{"formula": "zinc blende silicon carbide", "case": "palladium on the silicon site", "xc": "r²SCAN with HSE06 band edges", "remark": "such peaks were too low in GaN", "peak photon energy emitted if hole capture by the 0 charge state is radiative [eV]": 0.99}
{"formula": "bixbyite In2O3", "sg": "Ia-3", "case": "B on In's site, on the 24d site with 6 O neighbours at a mean 2.19 Å", "xc": "r²SCAN with HSE06 band edges + a polaron self-interaction correction", "remark": "a charge may not be stable; such peaks were too low in GaN", "vertical emission energy for radiative electron capture by the +1 state [eV]": 0.66}
{"formula": "GaAl7N8", "sg": "Cm", "case": "nickel on the gallium site, alloy with ordered site occupancies", "xc": "r²SCAN with HSE06 band edges", "remark": "such peaks were too low in GaN; this method missed its lab check on levels", "vertical emission energy for radiative electron capture by the 0 state [eV]": 2.05}
{"formula": "cubic yttrium oxide", "sg": "Ia-3", "case": "silicon on the oxygen site", "xc": "r²SCAN with HSE06 band edges", "remark": "an unsure finite-size correction; such peaks were too low in GaN", "peak photon energy emitted if hole capture by the +3 charge state is radiative [eV]": 2.28}
{"formula": "monoclinic zirconia", "sg": "P2_1/c", "case": "interstitial silicon atom", "xc": "r²SCAN with HSE06 band edges", "remark": "a lower state may be missing; such peaks were too low in GaN", "peak photon energy emitted if hole capture by the 0 charge state is radiative [eV]": 2.96}
{"formula": "MgAl2O4 spinel", "sg": "Fd-3m", "case": "Li on Mg's site", "xc": "r²SCAN with HSE06 band edges + a polaron self-interaction correction", "remark": "such peaks were too low in GaN; this method missed its lab check on levels", "vertical emission energy for radiative electron capture by the 0 state [eV]": 3.84}
{"formula": "B-niobium pentoxide", "sg": "C2/c", "case": "chlorine on the oxygen site, site 8f (2 × Nb, mean bond length 1.94 Å)", "xc": "r²SCAN with HSE06 band edges + a polaron self-interaction correction", "remark": "such peaks were too low in GaN; this method missed its lab check on levels", "peak photon energy emitted if hole capture by the 0 charge state is radiative [eV]": 2.93}
{"formula": "hafnium oxide", "sg": "Pca2_1", "case": "cerium on the hafnium site", "xc": "r²SCAN with HSE06 band edges", "remark": "such peaks were too low in GaN; not checked against measurements", "peak photon energy emitted if hole capture by the -1 charge state is radiative [eV]": 2.79}
{"formula": "indium gallium zinc oxide", "sg": "R3m", "case": "strontium on the gallium site", "xc": "r²SCAN with HSE06 band edges + a polaron self-interaction correction", "remark": "such peaks were too low in GaN; this method missed its lab check on levels", "vertical emission energy for radiative electron capture by the 0 state [eV]": 1.18}
{"formula": "HZO", "sg": "Cmmm", "case": "yttrium on the hafnium site", "xc": "r²SCAN with HSE06 band edges + a polaron self-interaction correction", "remark": "such peaks were too low in GaN; this method missed its lab check on levels", "vertical emission energy for radiative electron capture by the 0 state [eV]": 3.44}
{"formula": "gallium antimonide-I", "case": "zirconium on the gallium site", "xc": "r²SCAN+rVV10 with HSE06 band edges", "remark": "an unsure finite-size correction; such peaks were too low in GaN; this method missed its lab check on levels", "vertical emission energy for radiative electron capture by the +1 state [eV]": 0.43}
{"formula": "zinc blende aluminum arsenide", "sg": "F-43m", "case": "interstitial molybdenum atom", "xc": "r²SCAN with HSE06 band edges", "remark": "a lower state may be missing; such peaks were too low in GaN", "vertical emission energy for radiative electron capture by the +1 state [eV]": 0.88}
{"formula": "sapphire (alumina)", "case": "boron on the aluminum site", "xc": "r²SCAN with HSE06 band edges + a polaron self-interaction correction", "remark": "such peaks were too low in GaN", "vertical emission energy for radiative electron capture by the +1 state [eV]": 4.85}
{"formula": "wurtzite ZnO", "sg": "P63mc", "case": "Ce on Zn's site", "xc": "r²SCAN with HSE06 band edges", "remark": "such peaks were too low in GaN; not checked against measurements", "peak photon energy emitted if hole capture by the +1 charge state is radiative [eV]": 1.16}
{"formula": "monoclinic gallium oxide", "case": "beryllium on the gallium site, 4i Wyckoff site, 4 O neighbours, mean distance 1.85 Å", "xc": "r²SCAN with HSE06 band edges + a polaron self-interaction correction", "remark": "such peaks were too low in GaN; this method missed its lab check on levels", "vertical emission energy for radiative electron capture by the 0 state [eV]": 1.40}
{"formula": "hafnium silicate", "sg": "I4_1/amd", "case": "interstitial ruthenium atom", "xc": "r²SCAN with HSE06 band edges", "remark": "a lower state may be missing; a charge may not be stable; such peaks were too low in GaN", "peak photon energy emitted if hole capture by the +1 charge state is radiative [eV]": 2.11}